Simulation summary

At the DFT-r2SCAN level, monoclinic Bi₂Ba₂O₅ (P2₁/c, No. 14) shows a B0 of 48 GPa. According to DFT-r2SCAN, hexagonal TaCaB₄ (P6/mmm, No. 191) has a B0 of 200 GPa. According to DFT-r2SCAN, tetragonal IrCrO₄ (I4₁md, No. 109) has a B0 of 253 GPa. According to DFT-r2SCAN, tetragonal ZrScN₂ (P4/mmm, No. 123) has a B0 of 242 GPa.